Simulation summary

We ran SCAN0 on CuAgGaAlTe4 (C2) and found that its computed band gap E_g is 1.73 eV.

We ran HISS on the (001) face of Cs1 Ga1 Se2 (C2/c) (11.3 Å film) and found that its computed band gap E_g is 3.66 eV.

When Rh2 Ta1 (Pnma) is calculated with HSE06, the computed band gap E_g is 0.00 eV.

When the (101̄0) face of O1 Pb2 Ti6 (P3̄m1) (15.4 Å film) is calculated with r2SCAN+rVV10, the computed band gap E_g is 0.00 eV.